Within WC, Ni5Sn2 (P4/mmm) is found to have a theoretical electronic band gap of 0.00 eV. LaYbH2O4 (Pm) was studied in HSE, where its min. Yb–1NN distance equals 2.246 Å and its first-shell Yb bond distance (max.) equals 2.448 Å. MgSiAsP (C2) (C2 ordering) was studied in GGA-PBEsol, where its formation energy equals -0.35 eV per atom. VNbTaO6 (P42nm) was studied in HSE (remark: not the ground state), where its theoretical electronic band gap equals 0.86 eV. Within PBEsol+DMFT, ordered MnCo2Si0.5Ge0.5 (P4/mmm) (-1% (001) biaxial strain) is found to have a maximum long-time d-shell magnetic moment in the paramagnetic phase of 3.384 μ_B and a largest instantaneous d-shell magnetic moment of 3.566 μ_B. Within PET-OMat-S (machine-learned potential), MnFe (Pm-3m) is found to have a formation energy of 0.08 eV per atom. Sn2MgO3 (Pmn21) was studied in SCAN (remark: doubtful: it includes the strain energy of another functional's geometry), where its formation energy equals -1.72 eV per atom. Within LDA, Y2ScAlN4 (C2/m) (+2% uniaxial strain along [010]) is found to have an average volume per atom of 11.9 Å³/atom.